Calculated properties

compound & case & method & remark & intrinsic switching field from the maximum slope of the energy path, forward [MV/cm] & intrinsic switching field from the maximum slope of the energy path, backward [MV/cm] \\
\hline
polar orthorhombic (Pca21) HfO2 with Sc on 6.25% of the cation sites and H on 3.12% of the anion sites & stress-free, one quasi-random Hf30Sc2O62H2 cell, uniform polarization reversal through the tetragonal structure & r²SCAN & the same calculation in r2SCAN+rVV10 missed its lab check; real films switch at far lower fields & 17.9 & 16.9 \\
vacancy-compensated Gd-doped Pca2₁ HfO2, Gd on 6.25% of cation sites and vacancies on 1.56% of O sites & uniform cation-plane-crossing switching path through Pbcm (oxygen crosses), (001) film, ε_biax = -2%, one quasirandom Hf30Gd2O63 cell & r²SCAN & the same calculation in r2SCAN+rVV10 missed its lab check; real films switch at far lower fields & 21.8 & 20.8 \\